DFT results

According to r2SCAN+rVV10, R3m MoS2(0001) on P-4m2 Ga2AsP(112) [zincblende (110)] has an interfacial work of separation of 0.26 J/m², a shortest film–substrate distance of 3.44 Å and an interfacial dipole energy of 0.11 eV. According to r2SCAN+rVV10, Cmcm BaPdS2(110) on P42/nmc ZrO2(101) has an interfacial work of separation of 0.65 J/m², a shortest film–substrate distance of 2.63 Å and an interfacial dipole energy of -1.21 eV.